{"formula": "Au2Ni4Sn7", "case": "thin (001)-oriented layer, roughly 8 angstroms thick, using the ordered phase's crystallographic axes, outermost tin atoms replaced by lead", "xc": "r2SCAN meta-GGA", "DOS near E_F (about ±0.2 eV) [states/eV per atom]": 0.580}
{"formula": "MgMnPd6", "sg": "No. 107", "xc": "v2-sregTM", "DOS near E_F (about ±0.2 eV) [states/eV per atom]": 0.893, "DOS spin polarization near E_F [%]": -7.92, "maximum local spin moment [μB]": 3.925}
{"formula": "AgAl3Fe2", "sg": "No. 123", "xc": "HSE06 hybrid DFT", "DOS near E_F (about ±0.2 eV) [states/eV per atom]": 0.300, "DOS spin polarization near E_F [%]": -47.91, "maximum local spin moment [μB]": 0.600}
{"formula": "Ni4Ti", "sg": "No. 87", "case": "(110)-oriented surface, film thickness 11.9 Å", "xc": "MS1", "DOS near E_F (about ±0.2 eV) [states/eV per atom]": 1.174}
{"formula": "Sc4PdIn3", "sg": "P4/mmm", "case": "(110) surface, 4.6 Å film", "xc": "DFT (PBEsol)", "DOS near E_F (about ±0.2 eV) [states/eV per atom]": 1.145}
{"formula": "MoNb2V", "sg": "No. 225", "xc": "DFT-LDA", "DOS near E_F (about ±0.2 eV) [states/eV per atom]": 1.264, "Fermi velocity averaged over the Fermi surface [10⁵ m/s]": 4.918}
{"formula": "AgHfSc", "sg": "No. 62", "case": "(001)-oriented surface, film thickness 18.1 Å", "xc": "HSE03", "DOS near E_F (about ±0.2 eV) [states/eV per atom]": 1.148}
{"formula": "AgF6NiRb2", "sg": "No. 225", "xc": "r2SCAN+rVV10", "DOS near E_F (about ±0.2 eV) [states/eV per atom]": 0.155, "DOS spin polarization near E_F [%]": 99.99, "maximum local spin moment [μB]": 1.350}